Simulation summary

r2SCAN predicts that Ba$_{8}$Au$_{5}$ [C2/m, no. 12] has a modulus of rigidity of 8 GPa and a Young's modulus E of 21 GPa.

r2SCAN predicts that LaGaOSe$_{2}$ [Pca2$_{1}$, no. 29] has a modulus of rigidity of 33 GPa and a Young's modulus E of 83 GPa.